Simulation summary

O$_{16}$Ti$_{5}$V$_{3}$ (space group P1) / BEEF-vdW (remark: doubtful: it includes the strain energy of another functional's geometry) / mixing enthalpy with respect to Pbca TiO$_{2}$ and Pbca VO$_{2}$ 15.20 meV atom⁻¹